We ran PBEsol on the (010) face of FeGeSi (Ima2, no. 46) (11.4 Å film) and found that its mean distance to the closest neighbouring atom is 2.370 Å, its vertical distance between the film's topmost and bottommost nuclei is 10.42 Å and its smallest interatomic separation is 2.277 Å.
We ran PBE on the (100) face of ordered Hf$_{0.5}$Zr$_{0.5}$Si$_2$ (Pmma, no. 51) (3.7 Å film) and found that its mean distance to the closest neighbouring atom is 2.500 Å, its vertical distance between the film's topmost and bottommost nuclei is 2.230 Å and its smallest interatomic separation is 2.365 Å.
When the (11-20) surface of KLuS2 (R-3m) (6.0 Å film) is calculated with r²SCAN, the mean distance to the closest neighbouring atom is 2.736 Å, the vertical distance between the film's topmost and bottommost nuclei is 4.593 Å and the smallest interatomic separation is 2.536 Å.
We ran PBEsol on the (111) face of L12 NiFe$_3$ (6.0 Å film) and found that its mean distance to the closest neighbouring atom is 2.477 Å, its vertical distance between the film's topmost and bottommost nuclei is 4.135 Å and its smallest interatomic separation is 2.469 Å.
When the (001) face of fcc Ag (10.1 Å film) is calculated with PBEsol, the mean distance to the closest neighbouring atom is 2.840 Å, the vertical distance between the film's topmost and bottommost nuclei is 8.036 Å and the smallest interatomic separation is 2.833 Å.
We ran r²SCAN on the (001) face of B20 NiSi (4.5 Å film) and found that its mean distance to the closest neighbouring atom is 2.271 Å, its vertical distance between the film's topmost and bottommost nuclei is 2.818 Å and its smallest interatomic separation is 2.254 Å.
When the (100) surface of GaAl2As3 (Imm2) (4.0 Å film) is calculated with PBEsol, the mean distance to the closest neighbouring atom is 2.403 Å, the vertical distance between the film's topmost and bottommost nuclei is 2.506 Å and the smallest interatomic separation is 2.403 Å.
We ran PBE on the (100) face of NiCoRuSi$_6$ (Imm2, no. 44) (3.8 Å film) and found that its mean distance to the closest neighbouring atom is 2.317 Å, its vertical distance between the film's topmost and bottommost nuclei is 2.199 Å and its smallest interatomic separation is 2.295 Å.
We ran PBEsol on the (010) surface of Cd3In (Immm) (8.3 Å film) and found that its mean distance to the closest neighbouring atom is 2.910 Å, its vertical distance between the film's topmost and bottommost nuclei is 5.742 Å and its smallest interatomic separation is 2.910 Å.
We ran r²SCAN on the (001) face of β-Sn (11.1 Å film) and found that its mean distance to the closest neighbouring atom is 2.966 Å, its vertical distance between the film's topmost and bottommost nuclei is 9.190 Å and its smallest interatomic separation is 2.940 Å.
When the (11$\bar{2}$0) face of Ge$_2$SiC (R3m, no. 160) (8.8 Å film) is calculated with LDA, the mean distance to the closest neighbouring atom is 2.001 Å, the vertical distance between the film's topmost and bottommost nuclei is 8.346 Å and the smallest interatomic separation is 1.781 Å.
We ran PBEsol on a (010) film of Ti2SiGe (about 7 Å thick (on the ordered crystal's own axes), with Pb for the outermost Ge) and found that its mean distance to the closest neighbouring atom is 2.619 Å, its height difference Δz between the highest and lowest atoms is 6.448 Å and its nearest-neighbour distance from a substitution site to the rest of the slab is 2.983 Å.
We ran PBEsol on the (010) face of ordered ZnS$_{0.8}$Se$_{0.2}$ (Cm, no. 8) (7.7 Å film) and found that its mean distance to the closest neighbouring atom is 2.281 Å, its vertical distance between the film's topmost and bottommost nuclei is 6.339 Å and its smallest interatomic separation is 2.249 Å.
We ran PBEsol on the (11-20) surface of KLuF4 (R-3m) (3.9 Å film) and found that its mean distance to the closest neighbouring atom is 2.182 Å, its vertical distance between the film's topmost and bottommost nuclei is 2.557 Å and its smallest interatomic separation is 2.087 Å.
We ran PBE on the (11$\bar{2}$0) face of CuSi$_2$P$_3$ (P3m1, no. 156) (7.5 Å film) and found that its mean distance to the closest neighbouring atom is 2.240 Å, its vertical distance between the film's topmost and bottommost nuclei is 6.379 Å and its smallest interatomic separation is 2.151 Å.
When the (11$\bar{2}$0) face of NiAs-type ZrTe (P6$_3$/mmc, no. 194) (5.6 Å film) is calculated with PBE, the mean distance to the closest neighbouring atom is 2.847 Å, the vertical distance between the film's topmost and bottommost nuclei is 4.218 Å and the smallest interatomic separation is 2.776 Å.
When the (001) face of Ta$_4$C$_5$ (I4/m, no. 87) (6.6 Å film) is calculated with PBE, the mean distance to the closest neighbouring atom is 2.132 Å, the vertical distance between the film's topmost and bottommost nuclei is 4.760 Å and the smallest interatomic separation is 2.077 Å.
When a film with its surfaces parallel to the (11$\bar{2}$0) planes of ordered Ga$_{0.6}$Al$_{0.4}$Sb (about 9 Å thick ({110} on the underlying cubic axes), with As for the outermost Sb) is calculated with PBE, the mean distance to the closest neighbouring atom is 2.555 Å, the height difference Δz between the highest and lowest atoms is 6.667 Å and the nearest-neighbour distance from a substitution site to the rest of the slab is 2.478 Å.
When a sheet of WMoS2Se2 (Cm) (3 layers) is calculated with r²SCAN+D3(BJ), the mean distance to the closest neighbouring atom is 2.443 Å, the height difference Δz between the highest and lowest atoms is 16.15 Å and the average layer spacing d$_{avg}$ is 6.397 Å.
We ran PBE on the (10$\bar{1}$1) face of hexagonal GeSb$_2$Te$_4$ (R$\bar{3}$m, no. 166) (3.7 Å film) and found that its mean distance to the closest neighbouring atom is 2.916 Å, its vertical distance between the film's topmost and bottommost nuclei is 3.953 Å and its smallest interatomic separation is 2.875 Å.
We ran r²SCAN on the (11$\bar{2}$0) face of ordered In$_{0.4}$Ga$_{0.2}$Al$_{0.4}$P (R3m, no. 160) (6.0 Å film) and found that its mean distance to the closest neighbouring atom is 2.375 Å, its vertical distance between the film's topmost and bottommost nuclei is 4.631 Å and its smallest interatomic separation is 2.317 Å.
We ran PBEsol on the (100) face of MnYSi (P4/nmm, no. 129) (3.9 Å film) and found that its mean distance to the closest neighbouring atom is 2.502 Å, its vertical distance between the film's topmost and bottommost nuclei is 2.037 Å and its smallest interatomic separation is 2.364 Å.
When a two-dimensional structure of ordered Mo$_{0.5}$W$_{0.5}$S$_2$ (C2/m, no. 12) (1 layer) is calculated with PBE+D3(BJ), the mean distance to the closest neighbouring atom is 2.405 Å, the height difference Δz between the highest and lowest atoms is 3.143 Å, the lattice constant a is 3.156 Å and the b lattice parameter is 5.468 Å.
When the (100) surface of Ba2Mn2OSe2F2 (I4/mmm) (4.2 Å film) is calculated with PBEsol, the mean distance to the closest neighbouring atom is 2.405 Å, the vertical distance between the film's topmost and bottommost nuclei is 4.798 Å and the smallest interatomic separation is 2.095 Å.
We ran PBEsol on a film with its surfaces parallel to the (110) planes of BiNa (about 12 Å thick ({100} on the underlying cubic axes), with Li for the outermost Na) and found that its mean distance to the closest neighbouring atom is 3.250 Å, its height difference Δz between the highest and lowest atoms is 9.587 Å and its nearest-neighbour distance from a substitution site to the rest of the slab is 3.164 Å.
We ran PBEsol on the (010) face of Ti$_2$LiO$_4$ (Imm2, no. 44) (4.0 Å film) and found that its mean distance to the closest neighbouring atom is 1.890 Å, its vertical distance between the film's topmost and bottommost nuclei is 2.711 Å and its smallest interatomic separation is 1.806 Å.
When a film with its surfaces parallel to the (001) planes of MnO (about 11 Å thick, with Ni for the outermost Mn) is calculated with PBE, the mean distance to the closest neighbouring atom is 2.036 Å, the height difference Δz between the highest and lowest atoms is 8.604 Å and the nearest-neighbour distance from a substitution site to the rest of the slab is 2.225 Å.
When the (110) face of tetragonal WSi$_2$ (4.6 Å film) is calculated with PBE, the mean distance to the closest neighbouring atom is 2.553 Å, the vertical distance between the film's topmost and bottommost nuclei is 2.459 Å and the smallest interatomic separation is 2.553 Å.
When the (110) face of InTlK$_2$ (F$\bar{4}$3m, no. 216) (8.7 Å film) is calculated with PBE, the mean distance to the closest neighbouring atom is 3.411 Å, the vertical distance between the film's topmost and bottommost nuclei is 9.277 Å and the smallest interatomic separation is 3.207 Å.
When the (11$\bar{2}$0) face of Nb$_2$CN (R$\bar{3}$m, no. 166) (4.7 Å film) is calculated with PBE, the mean distance to the closest neighbouring atom is 2.149 Å, the vertical distance between the film's topmost and bottommost nuclei is 3.176 Å and the smallest interatomic separation is 2.088 Å.
When the (11$\bar{2}$0) face of alpha-GeTe (R3m, no. 160) (8.3 Å film) is calculated with PBEsol, the mean distance to the closest neighbouring atom is 2.771 Å, the vertical distance between the film's topmost and bottommost nuclei is 6.463 Å and the smallest interatomic separation is 2.769 Å.
We ran PBE on the (010) surface of SiCO4 (Cc) (3.9 Å film) and found that its mean distance to the closest neighbouring atom is 1.431 Å, its vertical distance between the film's topmost and bottommost nuclei is 2.111 Å and its smallest interatomic separation is 1.356 Å.